Calculated properties

Calculations on KIrSe2 in R-3m, No. 166 with r2SCAN meta-GGA yield a G-modulus of 36 GPa and a Young's modulus (Y) of 91 GPa. With r2SCAN meta-GGA, we obtain for NaTa3O8 in Ibam a G-modulus of 88 GPa and a Young's modulus (Y) of 232 GPa. Calculations on Y4Ga2O9 in P21/c, No. 14 with r2SCAN meta-GGA yield a G-modulus of 63 GPa and a Young's modulus (Y) of 163 GPa. With r²SCAN+rVV10, we obtain for Ca2Au3In5 in Cmc21 a G-modulus of 23 GPa and a Young's modulus (Y) of 63 GPa. With r2SCAN meta-GGA, we obtain for Na3Sn2 in R-3m, No. 166 a G-modulus of 10 GPa and a Young's modulus (Y) of 27 GPa. Calculations on Li5Ca3Zn2 in P4/mbm, No. 127 with r2SCAN meta-GGA yield a G-modulus of 8 GPa and a Young's modulus (Y) of 22 GPa. With r2SCAN meta-GGA, we obtain for ThCr2Si2-type BaCo2As2 a G-modulus of 43 GPa and a Young's modulus (Y) of 106 GPa. With r2SCAN meta-GGA, we obtain for Cu4TiTe4 in I-42m, No. 121 a G-modulus of 28 GPa and a Young's modulus (Y) of 73 GPa. Calculations on MgNi3Si2 in P63/mmc, No. 194 with DFT (PBEsol) yield a G-modulus of 72 GPa and a Young's modulus (Y) of 185 GPa. Calculations on TiCuSn in P63mc with r²SCAN+rVV10 yield a G-modulus of 58 GPa and a Young's modulus (Y) of 147 GPa. Calculations on Tl3Cu3Ta2S8 in C2, No. 5 with r2SCAN meta-GGA yield a G-modulus of 10 GPa and a Young's modulus (Y) of 25 GPa. Calculations on Ba3Ir2O9 in R-3m, No. 166 with r2SCAN meta-GGA yield a G-modulus of 55 GPa and a Young's modulus (Y) of 140 GPa.